Computed values

1. wurtzite ZnO with Ge on 4.17% of the cation sites and compensating vacancies on 4.17% of the cation sites, stress-free, one quasi-random Zn44Ge2O48 cell: r²SCAN+rVV10 mean bond length of Ge 1.770 Å